Relaxed structures from a DFT study of an In vacancy near the interface of HfO2 on In-terminated InAs(001)

They can include metastable forms and reference structures, such as a clean host or a free molecule. Learned potentials proposed many of the starting structures, and made any amorphous part.

A periodic cell (As40H2Hf42In47O95, charge -2, net moment 1 μB), relaxed in r2SCAN:
226
Lattice="12.2171 0 0 0 12.2171 0 -0.5656 0.4822 28.2393" pbc="T T T"
In 0.276 9.627 0.081
In 5.904 9.679 0.056
In 11.795 2.827 0.259
In 5.943 3.266 0.264
In 8.709 6.909 0.41
In 9.852 12.182 0.358
In 2.8 6.576 0.806
As 10.744 7.98 1.642
As 7.653 10.972 1.649
As 1.211 4.654 1.688
As 7.379 4.989 1.731
As 1.64 11.272 1.656
As 4.556 8.117 1.891
As 4.689 1.701 2.011
As 10.367 1.792 2.151
In 2.878 3.238 3.203
In 11.966 6.252 3.231
In 9.077 9.377 3.193
In 2.818 9.575 3.249
In 12.138 0.119 3.312
In 8.769 3.432 3.402
In 5.887 6.423 3.385
In 6.108 12.209 3.364
As 1.339 7.845 4.725
As 1.387 1.746 4.84
As 4.346 4.805 4.817
As 7.537 7.9 4.835
As 7.388 1.751 4.916
As 10.472 4.814 4.884
As 4.444 10.875 4.926
As 10.512 10.895 4.851
In 12.058 3.26 6.34
In 2.82 6.353 6.32
In 12.049 9.331 6.311
In 2.911 0.238 6.366
In 8.997 0.214 6.368
In 5.841 3.286 6.387
In 8.977 6.356 6.396
In 5.979 9.351 6.404
As 10.552 1.716 7.889
As 1.307 4.84 7.917
As 7.41 4.818 7.893
As 4.403 7.813 7.888
As 10.531 7.847 7.92
As 1.396 10.842 7.857
As 4.349 1.772 7.961
As 7.5 10.885 7.955
In 8.999 3.282 9.331
In 5.891 0.19 9.397
In 2.897 9.329 9.436
In -0.165 12.326 9.369
In 2.813 3.31 9.455
In 5.887 6.315 9.46
In 12.021 6.355 9.495
In 9.011 9.311 9.488
As 7.469 1.75 10.816
As 1.278 1.702 10.905
As 10.423 4.825 10.96
As 4.31 4.86 11.019
As 7.422 7.807 11.034
As 10.66 10.743 10.987
As 4.441 10.832 10.969
As 1.355 7.866 11.057
In 8.939 12.278 12.198
In 5.988 3.325 12.324
In 11.92 3.211 12.39
In 2.838 12.379 12.367
In 8.92 6.29 12.605
In 5.975 9.376 12.616
In 2.798 6.352 12.662
In -0.012 9.381 12.769
As 4.51 1.68 13.684
As 10.222 1.7 13.743
As 1.249 4.592 14.031
As 7.759 10.796 13.968
As 7.34 4.705 14.143
As 10.592 7.652 14.167
As 4.307 7.971 14.188
As 1.523 11.085 14.238
In 6.019 12.349 15.127
In 11.814 0.427 15.318
In 3.092 3.159 15.258
In 8.514 2.725 15.509
In 11.52 5.532 15.522
In 5.594 6.107 15.511
In 9.462 9.363 15.803
In 3.227 9.731 15.954
O 11.093 10.778 16.03
O 10.067 4.132 16.136
O 3.914 4.913 16.069
O 5.143 10.821 16.232
O 6.68 1.699 16.454
O 2.723 1.696 16.623
O -0.144 1.993 16.788
H 8.142 9.292 16.907
O 9.423 1.689 17.176
O 1.562 9.241 17.305
O 10.868 8.341 17.545
O 11.781 5.353 17.689
O 5.606 6.34 17.658
O 8.417 6.519 17.654
Hf -0.254 10.121 17.747
Hf 10.703 3.212 17.837
O 4.117 9.052 17.812
Hf 1.449 1.672 18.04
Hf 3.855 5.292 18.085
Hf 5.662 10.366 18.194
Hf 5.829 1.81 18.292
O 4.697 3.363 18.303
O 0.786 11.923 18.274
O 2.273 3.916 18.548
Hf 10.224 6.701 18.499
O 7.516 11.389 18.505
O 4.888 12.286 18.508
O 10.1 10.861 18.573
O 2.277 6.537 18.689
Hf 9.074 0.474 18.789
Hf 7.07 6.795 19.014
O 6.89 8.878 19.002
Hf 2.566 8.668 19.093
O 0.108 3.071 19.203
O 9.739 4.582 19.154
O 7.55 2.011 19.273
Hf 0.755 5.147 19.45
O 10.021 2.109 19.636
O 2.589 1.293 19.695
O 0.456 9.592 19.675
Hf 8.62 9.944 19.725
O 9.005 7.756 19.849
O 2.885 10.59 19.756
O 11.743 6.852 19.965
O 7.218 5.049 20.067
O 4.356 5.121 20.055
Hf 3.467 3.215 20.247
O 4.318 7.912 20.177
Hf 8.452 3.488 20.332
O 5.325 10.46 20.256
O 5.037 1.893 20.436
Hf 1.212 11.472 20.453
Hf 4.221 12.132 20.487
O 11.73 12.501 20.548
O 9.013 11.821 20.689
O 2.128 4.901 20.982
Hf 11.534 2.348 21.109
O 1.824 7.845 21.107
O 10.214 9.504 21.214
Hf -0.075 8.399 21.283
O -0.306 4.515 21.39
Hf 3.453 6.511 21.427
O 6.861 7.282 21.445
Hf 5.601 8.895 21.503
O 7.663 9.748 21.689
O 1.207 2.486 21.861
O 2.633 12.156 21.852
O 5.766 12.352 21.939
O 9.708 3.211 21.988
O 6.956 3.277 22.047
O 8.867 5.821 22.035
Hf 8.861 7.932 22.012
Hf 10.544 11.478 22.083
O 0.385 10.422 22.167
O 3.696 2.948 22.275
Hf 6.882 5.287 22.345
O 4.979 5.607 22.539
O 10.847 7.417 22.646
O 11.138 1.135 22.673
Hf 5.457 1.956 22.659
Hf 10.54 5.048 22.827
O 4.201 8.055 22.767
Hf 1.417 4.432 22.878
O 5.562 10.08 23.224
Hf 7.101 11.412 23.223
Hf 2.299 1.424 23.306
O 2.693 5.887 23.308
O 8.981 12.23 23.301
O 0.07 5.579 23.833
Hf 9.768 1.897 23.948
O 8.562 8.015 23.954
O 10.793 10.565 24.037
O 6.702 1.05 24.13
O 4.09 1.112 24.089
O 11.055 3.458 24.154
O 1.855 3.159 24.344
O 6.885 5.314 24.346
O 0.909 12.626 24.323
Hf 4.458 6.151 24.448
Hf 0.689 10.594 24.426
Hf 4.248 9.285 24.594
O 9.828 5.71 24.685
O 0.359 8.562 24.722
Hf 10.581 7.786 24.808
O 2.701 10.584 24.797
O 8.372 2.995 24.916
O 7.748 10.524 24.983
O 5.73 7.782 25.055
O 3.157 7.662 25.265
O 10.604 0.845 25.398
O 4.101 4.538 25.431
Hf 11.626 4.766 25.72
Hf 7.448 8.555 25.718
Hf 9.607 11.134 25.705
Hf 8.235 4.857 25.874
Hf 7.003 1.79 26.009
O 9.647 9.044 26.016
O 5.091 10.401 26.029
Hf 1.336 7.368 26.145
O 1.396 5.331 26.183
Hf 2.52 3.61 26.341
O 11.528 6.773 26.257
O 0.186 11.107 26.342
Hf 3.837 12.206 26.272
Hf 0.237 1.001 26.356
O 2.306 1.393 26.476
O 8.075 6.728 26.622
O 8.292 0.502 26.675
O 5.255 1.291 26.725
O 0.32 3.13 26.682
O 6.929 3.628 27
O 10.035 4.326 26.969
H 2.901 6.697 27.446
O 6.965 8.88 27.662
O 10.036 10.962 27.681
O 1.02 8.457 27.781
O 11.368 1.193 28.011
O 3.411 3.994 28.009
O 3.705 11.444 28.017

A periodic cell (As40H2Hf42In47O95, charge -3), relaxed in r2SCAN:
226
Lattice="12.2171 0 0 0 12.2171 0 -0.5656 0.4822 28.2393" pbc="T T T"
In 0.389 9.788 0.032
In 5.909 9.328 0.082
In 11.873 2.654 0.187
In 5.898 3.176 0.422
In 8.822 6.811 0.397
In 3.121 5.8 0.642
In 9.348 11.9 0.558
As 4.325 1.36 1.576
As 10.781 7.991 1.641
As 1.164 4.457 1.732
As 7.465 4.902 1.737
As 4.445 7.803 1.813
As 7.351 10.766 1.821
As 1.729 11.167 1.8
As 10.334 1.611 2.007
In 2.938 2.989 3.137
In 11.97 6.195 3.175
In 9.043 9.226 3.237
In 5.847 0.181 3.305
In 2.787 9.332 3.28
In 12.125 12.263 3.285
In 8.83 3.28 3.357
In 5.958 6.328 3.38
As 4.34 4.692 4.746
As 1.363 1.663 4.848
As 10.49 4.721 4.842
As 1.315 7.688 4.781
As 10.484 10.82 4.828
As 7.383 1.668 4.888
As 7.521 7.807 4.898
As 4.424 10.78 4.877
In 2.873 0.109 6.333
In 8.972 0.136 6.348
In 5.843 3.221 6.346
In 12.067 3.203 6.334
In 2.853 6.213 6.316
In 12.026 9.255 6.293
In 8.992 6.234 6.388
In 5.968 9.328 6.401
As 4.33 1.69 7.907
As 10.531 1.658 7.867
As 7.394 4.742 7.893
As 1.308 4.766 7.934
As 4.394 7.756 7.867
As 10.516 7.77 7.911
As 1.358 10.765 7.863
As 7.496 10.831 7.97
In 8.995 3.223 9.327
In 2.825 3.229 9.44
In 5.888 6.275 9.443
In 2.887 9.266 9.421
In -0.187 12.283 9.357
In 5.878 12.373 9.38
In -0.188 6.31 9.49
In 9.01 9.251 9.483
As 7.453 1.71 10.817
As 1.268 1.653 10.898
As 4.302 4.82 11
As 10.415 4.789 10.95
As 7.409 7.77 11.036
As 10.644 10.704 10.986
As 4.425 10.795 10.95
As 1.345 7.834 11.062
In 8.929 12.246 12.2
In 5.982 3.303 12.317
In 11.923 3.185 12.376
In 2.837 12.348 12.361
In 8.923 6.267 12.6
In 5.967 9.362 12.606
In 2.804 6.326 12.651
In -0.015 9.369 12.768
As 4.499 1.666 13.681
As 10.213 1.691 13.731
As 1.245 4.579 14.019
As 7.743 10.779 13.973
As 7.325 4.702 14.134
As 10.582 7.654 14.164
As 4.294 7.97 14.184
As 1.516 11.081 14.242
In 6.021 12.354 15.133
In 3.102 3.173 15.249
In 11.817 0.454 15.322
In 8.515 2.743 15.498
In 11.529 5.546 15.513
In 5.597 6.123 15.51
In 9.472 9.368 15.82
In 3.225 9.745 15.961
O 11.091 10.804 16.025
O 10.065 4.158 16.119
O 3.915 4.929 16.065
O 5.131 10.84 16.244
O 6.67 1.713 16.451
O 2.725 1.73 16.63
O -0.141 2.037 16.779
H 8.142 9.321 16.91
O 9.427 1.723 17.159
O 1.557 9.283 17.313
O 10.862 8.383 17.531
O 8.406 6.566 17.645
O 11.781 5.39 17.68
O 5.599 6.379 17.652
Hf -0.255 10.166 17.749
Hf 10.703 3.253 17.831
O 4.106 9.083 17.827
Hf 1.447 1.727 18.044
Hf 3.846 5.33 18.081
Hf 5.644 10.401 18.215
Hf 5.817 1.837 18.294
O 4.692 3.397 18.307
O 0.779 11.973 18.273
O 2.269 3.961 18.55
Hf 10.219 6.739 18.488
O 7.499 11.433 18.483
O 4.869 12.317 18.522
O 10.088 10.902 18.56
O 2.286 6.588 18.693
Hf 9.058 0.519 18.771
Hf 7.063 6.838 19.014
O 6.888 8.923 18.996
O 9.732 4.628 19.13
Hf 2.555 8.717 19.115
O 0.098 3.122 19.204
O 7.547 2.054 19.252
Hf 0.75 5.195 19.459
O 10.015 2.153 19.617
O 2.6 1.364 19.686
O 0.452 9.64 19.672
Hf 8.611 9.992 19.717
O 8.995 7.79 19.839
O 2.873 10.645 19.775
O 11.745 6.918 19.936
O 4.362 5.171 20.042
O 7.215 5.088 20.057
Hf 3.478 3.257 20.25
O 4.313 7.99 20.215
Hf 8.458 3.527 20.32
O 5.318 10.5 20.28
O 5.054 1.926 20.429
O 11.713 0.361 20.536
Hf 1.191 11.531 20.456
Hf 4.213 12.177 20.509
O 8.977 11.867 20.664
O 2.142 4.953 20.977
Hf 11.515 2.406 21.12
O 1.814 7.891 21.113
O 10.201 9.556 21.182
Hf -0.089 8.453 21.282
O -0.311 4.612 21.365
Hf 3.462 6.56 21.424
O 6.848 7.329 21.448
Hf 5.608 8.959 21.56
O 7.66 9.789 21.713
O 1.198 2.595 21.843
O 2.594 12.255 21.837
O 9.728 3.279 21.947
O 6.954 3.297 22.033
O 8.852 5.864 22.01
Hf 8.854 7.976 21.993
O 5.763 12.376 21.961
O 0.358 10.489 22.142
Hf 10.492 11.556 22.072
O 3.732 2.939 22.279
Hf 6.886 5.312 22.334
O 4.984 5.633 22.516
O 10.826 7.446 22.601
O 11.189 1.173 22.707
Hf 5.49 1.978 22.658
Hf 10.52 5.1 22.818
O 4.243 8.067 22.815
Hf 1.378 4.559 22.873
Hf 2.257 1.547 23.284
O 2.705 5.956 23.297
O 5.562 10.127 23.317
Hf 7.128 11.45 23.311
O 8.95 12.383 23.274
O 0.04 5.684 23.847
O 8.579 8.019 23.944
O 10.722 10.633 23.935
O 4.014 1.07 24.116
Hf 9.891 1.903 24.103
O 11.108 3.518 24.109
O 6.605 1.042 24.19
O 1.889 3.319 24.314
O 6.889 5.34 24.33
O 1.048 0.452 24.418
Hf 4.514 6.248 24.417
Hf 0.605 10.632 24.362
O 2.661 10.533 24.519
O 0.324 8.6 24.628
O 9.799 5.697 24.675
Hf 4.208 9.307 24.651
Hf 10.59 7.788 24.789
O 8.351 2.924 24.937
O 7.765 10.549 25.031
O 5.767 7.863 25.113
O 3.155 7.687 25.242
O 4.18 4.625 25.395
O 10.679 0.921 25.565
Hf 11.617 4.79 25.734
Hf 7.564 8.554 25.712
Hf 8.217 4.785 25.881
Hf 9.781 11.205 25.86
O 9.691 9.063 26.018
Hf 3.646 12.307 26.002
Hf 6.933 1.715 26.087
Hf 1.282 7.505 26.154
O -0.259 11.028 26.169
Hf 2.584 3.843 26.308
O 1.349 5.45 26.251
O 11.489 6.813 26.259
O 2.586 1.85 26.401
O 4.669 10.394 26.368
Hf 0.615 0.93 26.535
O 0.355 3.163 26.629
O 8.117 6.68 26.612
O 8.283 0.474 26.739
O 5.263 0.979 26.802
O 10.022 4.281 26.942
O 6.849 3.569 27.006
O 2.057 11.78 27.026
H 2.863 7.075 27.358
O 0.944 8.647 27.642
O 7.071 8.835 27.671
O 10.013 11.011 27.865
O 3.465 4.476 28.048
O -0.288 1.13 28.229

A periodic cell (As40H2Hf42In47O95, charge -3), relaxed in r2SCAN:
226
Lattice="12.2171 0 0 0 12.2171 0 -0.5656 0.4822 28.2393" pbc="T T T"
O 1.13 0.04 0.202
In 5.881 3.08 0.355
In 11.838 3.127 0.355
In 8.578 6.818 0.413
In 9.218 11.953 0.414
In 2.757 6.545 0.749
As 0.987 10.963 1.437
As 4.352 1.333 1.62
As 10.605 7.881 1.629
As 7.308 4.902 1.698
As 10.333 1.665 1.811
As 1.251 4.689 1.796
As 4.544 8.052 1.809
As 7.348 10.855 1.804
In 2.943 9.792 2.986
In 3.055 3.085 3.07
In 8.872 3.403 3.25
In 9.012 9.351 3.209
In 11.982 0.185 3.314
In 5.952 0.322 3.347
In 12 6.328 3.283
In 5.873 6.371 3.372
As 1.396 8.034 4.558
As 1.369 1.755 4.714
As 4.29 4.788 4.749
As 7.475 1.833 4.85
As 10.479 4.808 4.803
As 7.49 7.868 4.81
As 10.449 10.889 4.822
As 4.433 10.961 4.838
In 2.786 6.421 6.202
In 2.834 0.23 6.308
In 5.855 3.323 6.322
In 12.071 3.267 6.28
In 12.055 9.347 6.262
In 5.922 9.38 6.334
In 8.957 0.236 6.354
In 8.964 6.326 6.357
As 10.548 1.741 7.829
As 4.335 1.776 7.844
As 1.308 4.882 7.812
As 4.37 7.829 7.818
As 10.523 7.85 7.838
As 1.358 10.859 7.83
As 7.398 4.827 7.864
As 7.444 10.904 7.879
In 5.852 0.213 9.344
In 9.001 3.298 9.307
In 2.825 3.335 9.364
In 5.866 6.34 9.421
In 12.016 6.362 9.436
In 2.872 9.335 9.403
In 8.984 9.335 9.406
In 12.028 12.362 9.351
As 1.29 1.74 10.848
As 7.446 1.763 10.766
As 10.426 4.845 10.927
As 10.633 10.749 10.92
As 4.416 10.851 10.928
As 4.305 4.861 10.967
As 7.42 7.83 10.976
As 1.333 7.87 11.018
In 8.97 12.332 12.139
In 6.004 3.362 12.305
In 2.809 12.393 12.347
In 11.928 3.23 12.365
In 8.904 6.307 12.584
In 2.795 6.362 12.627
In 5.935 9.354 12.566
In -0.032 9.403 12.739
As 4.499 1.706 13.649
As 10.236 1.718 13.742
As 7.707 10.859 13.872
As 1.223 4.631 14.028
As 7.346 4.709 14.155
As 10.569 7.69 14.162
As 4.293 7.977 14.195
As 1.528 11.086 14.245
In 5.993 12.382 15.12
In 3.061 3.168 15.223
In 11.842 0.443 15.303
In 8.5 2.702 15.512
In 11.467 5.545 15.533
In 5.576 6.099 15.511
In 9.358 9.531 15.605
In 3.246 9.758 15.954
O 3.903 4.888 16.106
O 11.05 10.821 16.067
O 10.033 4.125 16.181
O 5.218 10.825 16.261
O 6.644 1.673 16.506
O 2.714 1.721 16.626
O -0.16 2.009 16.818
H 8.251 9.339 16.922
O 9.407 1.673 17.229
O 1.56 9.25 17.337
O 10.911 8.333 17.637
O 11.765 5.346 17.735
O 5.6 6.319 17.7
O 8.422 6.523 17.698
Hf -0.286 10.097 17.743
O 4.125 9.07 17.839
Hf 10.685 3.209 17.861
Hf 1.444 1.692 18.042
Hf 3.863 5.259 18.109
Hf 5.687 10.361 18.202
Hf 5.82 1.791 18.324
O 0.784 11.937 18.306
O 4.678 3.335 18.355
Hf 10.233 6.707 18.535
O 4.881 12.266 18.547
O 2.257 3.893 18.589
O 7.527 11.387 18.571
O 2.29 6.522 18.724
O 10.116 10.886 18.657
Hf 9.075 0.48 18.838
Hf 7.066 6.793 19.032
O 6.917 8.87 19.024
Hf 2.567 8.667 19.089
O 0.089 3.071 19.245
O 9.729 4.572 19.204
O 7.533 2.003 19.324
Hf 0.747 5.143 19.467
O 2.561 1.251 19.712
O 10.012 2.103 19.694
O 0.451 9.614 19.692
Hf 8.64 9.94 19.757
O 2.894 10.561 19.814
O 9.021 7.758 19.911
O 11.756 6.845 20.008
O 4.339 5.081 20.097
O 7.225 5.06 20.121
O 4.353 7.88 20.195
Hf 3.422 3.199 20.296
O 5.339 10.438 20.278
Hf 8.456 3.474 20.371
Hf 1.219 11.512 20.41
O 4.995 1.875 20.49
Hf 4.223 12.098 20.516
O 11.713 12.514 20.598
O 8.98 11.829 20.792
O 2.115 4.913 21.018
Hf 11.533 2.362 21.147
O 1.838 7.859 21.123
Hf -0.059 8.418 21.286
O 10.225 9.516 21.259
O -0.294 4.515 21.431
Hf 3.446 6.508 21.43
O 6.886 7.296 21.51
Hf 5.613 8.889 21.52
O 7.684 9.745 21.732
O 1.237 2.495 21.861
O 2.628 12.169 21.879
O 5.804 12.326 21.932
O 9.72 3.223 22.029
O 6.946 3.277 22.061
O 8.866 5.841 22.1
Hf 8.88 7.947 22.058
Hf 10.57 11.497 22.104
O 0.411 10.44 22.175
O 3.691 2.969 22.334
Hf 6.889 5.287 22.341
O 4.994 5.639 22.531
Hf 5.457 1.943 22.639
O 11.194 1.149 22.749
O 10.862 7.411 22.663
Hf 10.551 5.066 22.843
O 4.195 8.082 22.777
Hf 1.419 4.438 22.914
Hf 7.164 11.409 23.193
Hf 2.299 1.426 23.329
O 2.722 5.872 23.345
O 5.618 10.08 23.261
O 9.054 12.253 23.462
O 0.086 5.607 23.879
O 8.656 8.065 24.044
O 10.835 10.566 23.999
O 4.099 1.074 24.076
O 6.715 1.065 24.085
Hf 9.87 1.895 24.075
O 11.132 3.465 24.155
O 1.802 3.147 24.381
O 6.833 5.323 24.368
Hf 0.704 10.543 24.387
Hf 4.521 6.098 24.453
O 0.999 12.581 24.45
Hf 4.265 9.247 24.576
O 9.836 5.676 24.704
O 0.409 8.508 24.684
Hf 10.633 7.752 24.827
O 2.73 10.538 24.816
O 8.421 3.04 24.901
O 7.849 10.499 24.974
O 5.768 7.769 25.051
O 3.222 7.605 25.283
O 4.143 4.444 25.374
O 10.702 0.922 25.597
Hf 11.614 4.698 25.742
Hf 7.425 8.59 25.719
Hf 9.695 11.213 25.666
Hf 6.971 1.85 25.942
Hf 8.211 4.875 25.89
O 5.174 10.361 25.999
Hf 1.374 7.262 26.079
O 9.948 9.121 26.135
O 1.369 5.211 26.221
Hf 3.893 12.165 26.192
Hf 2.603 3.587 26.346
O 11.554 6.715 26.262
O 0.022 10.989 26.266
O 2.427 1.43 26.42
Hf 0.43 0.874 26.483
O 8.228 0.545 26.586
O 8.113 6.78 26.585
O 5.288 1.237 26.723
O 0.176 2.964 26.838
O 6.908 3.651 26.986
O 10.017 4.406 27.016
H 2.872 6.659 27.4
O 0.979 8.369 27.679
O 6.977 8.891 27.67
O 9.96 11.182 27.687
O 3.608 11.346 27.895
O 3.442 4.146 27.98
In 11.478 9.669 27.95
In 5.241 10.071 28.233

A periodic cell (As40H2Hf42In47O95, charge +1), relaxed in r2SCAN:
226
Lattice="12.2171 0 0 0 12.2171 0 -0.5656 0.4822 28.2393" pbc="T T T"
In 5.927 9.51 0.043
In 11.804 2.993 0.269
In 5.908 2.705 0.406
In 8.645 6.762 0.436
In 9.311 11.898 0.398
In 2.794 6.638 0.756
As 2.727 12.206 0.848
As 7.327 4.781 1.634
As 10.644 7.998 1.569
As 1.133 4.791 1.653
As 7.376 10.882 1.774
As 10.381 1.597 1.858
As 4.558 8.091 1.894
As 1.31 10.561 1.991
In 5.988 0.728 2.733
In 11.912 6.395 3.248
In 9.016 9.32 3.229
In 12.036 0.089 3.306
In 8.883 3.39 3.288
In 5.968 6.32 3.277
In 2.52 3.548 3.456
In 3.011 9.408 3.594
As 4.599 11.218 4.651
As 1.316 1.687 4.812
As 7.411 1.761 4.768
As 4.37 4.816 4.793
As 10.487 4.822 4.816
As 1.346 7.777 4.845
As 7.476 7.855 4.808
As 10.456 10.862 4.84
In 5.96 9.515 6.236
In 2.955 0.212 6.319
In 8.919 0.208 6.322
In 5.895 3.248 6.334
In 12.036 9.345 6.348
In 12.01 3.272 6.351
In 2.838 6.302 6.426
In 8.955 6.328 6.373
As 10.493 1.709 7.839
As 4.433 7.915 7.788
As 1.399 10.879 7.821
As 4.352 1.782 7.905
As 1.292 4.791 7.938
As 7.388 4.817 7.862
As 10.506 7.829 7.89
As 7.47 10.89 7.922
In 8.979 3.292 9.327
In -0.181 12.358 9.342
In 5.874 0.204 9.383
In 5.881 6.376 9.404
In 2.895 9.344 9.408
In 2.831 3.289 9.47
In 12.005 6.357 9.493
In 8.995 9.311 9.466
As 7.454 1.756 10.803
As 1.27 1.701 10.897
As 10.409 4.829 10.949
As 4.429 10.842 10.95
As 10.653 10.754 10.946
As 4.319 4.898 10.973
As 7.417 7.818 11.016
As 1.353 7.88 11.021
In 8.945 12.293 12.182
In 5.982 3.353 12.307
In 11.916 3.223 12.385
In 2.826 12.377 12.368
In 8.913 6.304 12.605
In 2.792 6.367 12.641
In 5.962 9.379 12.602
In -0.018 9.389 12.749
As 4.5 1.699 13.663
As 10.222 1.71 13.742
As 7.738 10.822 13.943
As 1.246 4.611 14.018
As 7.335 4.714 14.139
As 10.586 7.675 14.164
As 4.299 7.979 14.183
As 1.516 11.085 14.239
In 6 12.368 15.125
In 3.088 3.175 15.245
In 11.817 0.445 15.32
In 8.518 2.738 15.514
In 11.521 5.549 15.523
In 5.582 6.111 15.508
In 9.432 9.432 15.743
In 3.233 9.738 15.963
O 10.074 4.144 16.145
O 3.913 4.913 16.092
O 11.076 10.814 16.059
O 5.149 10.83 16.246
O 6.676 1.709 16.459
O 2.736 1.724 16.632
O -0.142 2.007 16.805
H 8.185 9.333 16.928
O 9.417 1.707 17.203
O 1.572 9.269 17.325
O 10.884 8.368 17.581
O 11.788 5.37 17.704
O 5.61 6.347 17.668
O 8.428 6.54 17.662
Hf 10.709 3.23 17.844
O 4.126 9.061 17.84
Hf -0.26 10.131 17.754
Hf 1.46 1.703 18.045
Hf 3.868 5.296 18.102
Hf 5.674 10.372 18.202
Hf 5.835 1.817 18.293
O 4.698 3.368 18.346
O 0.796 11.95 18.306
Hf 10.236 6.723 18.503
O 7.523 11.411 18.547
O 4.897 12.292 18.529
O 2.28 3.922 18.582
O 10.11 10.899 18.634
O 2.294 6.547 18.726
Hf 9.076 0.506 18.816
Hf 7.078 6.816 19.006
O 6.914 8.891 19
Hf 2.571 8.684 19.105
O 0.107 3.095 19.229
O 9.739 4.6 19.167
O 7.547 2.036 19.289
Hf 0.765 5.166 19.462
O 2.584 1.297 19.714
O 10.025 2.128 19.666
O 0.468 9.618 19.685
Hf 8.629 9.968 19.736
O 2.9 10.594 19.797
O 9.011 7.769 19.878
O 11.753 6.867 19.974
O 4.353 5.128 20.087
O 7.221 5.084 20.104
O 4.323 7.927 20.239
Hf 3.468 3.227 20.269
Hf 8.464 3.512 20.337
O 5.337 10.45 20.276
Hf 1.229 11.523 20.428
O 5.04 1.899 20.461
Hf 4.235 12.127 20.495
O 11.725 12.527 20.585
O 8.98 11.848 20.769
O 2.133 4.909 21.023
Hf 11.536 2.382 21.128
O 1.824 7.854 21.147
O 10.208 9.528 21.241
Hf -0.071 8.415 21.269
O -0.299 4.549 21.42
Hf 3.443 6.517 21.456
O 6.859 7.315 21.503
Hf 5.589 8.912 21.554
O 7.657 9.764 21.737
O 1.213 2.518 21.896
O 2.647 12.2 21.873
O 5.813 12.338 21.919
O 9.711 3.245 22.009
Hf 8.866 7.952 22.019
O 6.961 3.293 22.052
O 8.856 5.848 22.07
Hf 10.562 11.503 22.084
O 0.402 10.447 22.161
O 3.725 2.917 22.326
Hf 6.877 5.309 22.332
Hf 5.509 1.958 22.609
O 4.977 5.62 22.552
O 10.849 7.42 22.646
O 11.134 1.163 22.706
Hf 10.537 5.087 22.831
O 4.211 8.071 22.849
Hf 1.398 4.479 22.915
Hf 7.15 11.393 23.174
Hf 2.327 1.474 23.306
O 5.564 10.124 23.311
O 2.718 5.888 23.371
O 9.034 12.217 23.468
O 0.066 5.639 23.887
Hf 9.812 1.929 23.999
O 8.619 8.031 23.991
O 10.837 10.569 24.009
O 4.115 1.037 24.144
O 6.705 1.058 24.093
O 11.096 3.483 24.151
Hf 0.725 10.554 24.338
O 0.943 12.612 24.305
O 1.845 3.206 24.375
O 6.807 5.361 24.375
Hf 4.544 6.163 24.472
Hf 4.256 9.272 24.637
O 9.811 5.695 24.7
O 0.401 8.538 24.683
O 2.741 10.61 24.743
Hf 10.611 7.783 24.801
O 8.364 3.022 24.894
O 7.746 10.505 24.998
O 5.769 7.853 25.129
O 3.202 7.651 25.312
O 10.634 0.938 25.527
O 4.119 4.596 25.53
Hf 9.635 11.187 25.615
Hf 11.571 4.761 25.731
Hf 7.54 8.543 25.734
Hf 8.178 4.843 25.896
Hf 6.978 1.807 25.953
O 9.762 9.115 26.045
Hf 1.348 7.306 26.079
Hf 3.848 12.298 26.06
Hf 0.364 0.977 26.247
O 2.396 1.511 26.233
O 1.336 5.269 26.282
O 11.524 6.781 26.265
O 4.893 10.447 26.27
O 0.155 11.068 26.252
Hf 2.58 3.649 26.36
O 8.222 0.494 26.611
O 8.125 6.727 26.62
O 0.136 3.042 26.731
O 5.266 1.233 26.814
O 6.909 3.578 27.004
O 9.983 4.396 27.012
H 2.923 6.607 27.459
O 10.103 11.199 27.64
O 1.041 8.44 27.687
O 7.032 8.854 27.692
O 3.078 11.71 27.92
O 3.425 3.605 28.116
In -0.43 9.973 28.075
O 0.663 0.901 28.227
